Computed values

crystal; space group; case; theory; result
monoclinic Co1 Cr3 Te8; C2/m; freestanding sheet, layer number N = 1; DFT (r2SCAN); work function Φ 5.40 eV
trigonal Ca2 Mg1 O3; P-3m1; -; optB86b-vdW; "calculated largest energy gap near the Fermi level 4.025 eV; calculated HOMO-LUMO gap 4.025 eV"
Zr3Nb2Ge3; P63/mcm; Sn substituting for Ge, 1 in 12; DFT (r2SCAN); DOS within ~0.4 eV of EF 0.548 states/eV per atom
monoclinic As2 O8 Sr1 Zr1; C2/m; P_As center, on 1 of 6 sublattice sites; DD-r2SCANH; "calculated largest energy gap near the Fermi level 7.325 eV; calculated HOMO-LUMO gap 7.325 eV"